Simulation summary

| Compound | Symmetry | Functional | ρ [g cm⁻³] | Formation energy ΔEcp relative to the most competing phases [meV per atom] | Atomization energy per atom [eV atom⁻¹] | Fermi-level density of states [per eV per atom] |
|---|---|---|---|---|---|---|
| Al8Mn4Eu | #139 | DFT-r2SCAN | 4.70 | 11 | 3.69 | 0.50 |
| CuRu2Mn6 | #139 | DFT-PBE | 8.46 | 90 | 4.41 | 0.69 |